According to LMBJ, tetragonal Al2 Ca1 Te4 (I422, no. 97) ((110) in-plane biaxial strain of +1%) (remark: doubtful) has a reciprocal of the direction-averaged inverse hole effective mass of 0.569 m0.

According to DFT (LDA), stolzite (PbWO₄) has a reciprocal of the direction-averaged inverse hole effective mass of 1.512 m0.

At the r²SCAN+D4 level, triclinic C₆H₂B₂Cl₂Se₄ (P1̄, no. 2) (at a pressure of 2 GPa) (remark: doubtful) shows a reciprocal of the direction-averaged inverse hole effective mass of 1.998 m0.

At the mTASK level, orthorhombic Al1 Ga1 S2 Se1 (Cmc2₁, no. 36) (+1.6% (010) biaxial strain, out-of-plane dimension fixed) shows a reciprocal of the direction-averaged inverse hole effective mass of 1.001 m0.

According to rev-vdW-DF2, monoclinic Mo3 S1 Se5 (Cm, no. 8) ((001) in-plane biaxial strain of -1.5%) has a reciprocal of the direction-averaged inverse hole effective mass of 0.903 m0, a strain energy of 3.946 meV per atom and a mean in-plane stress σ_∥ (positive = tensile) of -2.024 GPa.

According to DFT (r2SCAN), monoclinic Na1 O5 P1 Zr1 (C2/c, no. 15) ((001) in-plane biaxial strain of +3.6%) (remark: doubtful) has a reciprocal of the direction-averaged inverse hole effective mass of 0.885 m0.

At the DFT (LDA) level, Y2Se3 (P-3m1) (+0.75% shear strain between [1-100] and [0001]) shows a reciprocal of the direction-averaged inverse hole effective mass of 0.256 m0 and a median optical excitation energy of 4.210 eV.

According to DFT (LDA), BeCd2Se2Te (P3m1) has a reciprocal of the direction-averaged inverse hole effective mass of 0.205 m0.

According to DFT (r2SCAN), orthorhombic Mg4 Pb1 S3 Se2 (Imm2, no. 44) (in the PbCd₄S₃Se₂ lattice) has a reciprocal of the direction-averaged inverse hole effective mass of 2.674 m0.

At the GFN1-xTB (tight binding) level, hexagonal B1 P1 (P6₃/mmc, no. 194) ((0001) in-plane biaxial strain of -0.75%) shows a reciprocal of the direction-averaged inverse hole effective mass of 0.491 m0, a strain energy of 3.262 meV per atom and a mean in-plane stress σ_∥ (positive = tensile) of -4.196 GPa.

According to DFT-PBEsol, monoclinic As3 Sb1 Te6 (P2₁/m, no. 11) (+3.6% (001) biaxial strain, out-of-plane dimension fixed) (remark: doubtful: it relaxed to a cell whose proportions differ from the given one's by over 8%) has a reciprocal of the direction-averaged inverse hole effective mass of 0.316 m0, a strain energy of 16.86 meV per atom and a mean in-plane stress σ_∥ (positive = tensile) of 2.292 GPa.

According to r²SCAN+rVV10, monoclinic Ca2 Mn1 O6 Sb1 (C2/m, no. 12) (shear strain of +3.6% between the [001] and [010] directions) (remark: not the ground state) has a reciprocal of the direction-averaged inverse hole effective mass of 1.389 m0, a maximum local spin moment of 3.398 μB, a strain energy of 3.825 meV per atom and a shear stress τ of 2.908 GPa.

According to GLLB-SC, Ca3N2 (P63/mmc) has a reciprocal of the direction-averaged inverse hole effective mass of 2.232 m0.

According to DFT-PBEsol, triclinic Ag4 Ba2 S5 Se1 Sn2 Te2 (P1, no. 1) has a reciprocal of the direction-averaged inverse hole effective mass of 0.478 m0.

According to DFT-PBEsol, tetragonal Ca2 Cu1 Ga1 Te4 (I4̄2m, no. 121) has a reciprocal of the direction-averaged inverse hole effective mass of 0.998 m0.

At the AM05 level, orthorhombic Hf1 O2 Se2 Zr1 (Pmm2, no. 25) shows a reciprocal of the direction-averaged inverse hole effective mass of 0.447 m0.